DFT results

compound & case & method & remark & relaxation volume at charge -1, Fermi level at the top of the valence band [Å^3] & ΔV$_{rel}$ (q = -1, E$_F$ = E$_C$) [Å^3] & change in formation energy per unit tensile biaxial strain in the (001) plane for charge state -1 with the Fermi level at the valence band maximum [meV/%] & formation energy change per unit tensile strain under [100] uniaxial stress, q = -1, E$_F$ at the valence band maximum [meV/%] \\
\hline
baddeleyite (zirconium oxide) & titanium-yttrium pair (TiZr–YZr), lowest-energy structure taken separately for each charge & HSE06 hybrid DFT & not checked against measurements & 2.1 & 2.7 & -20 & -42 \\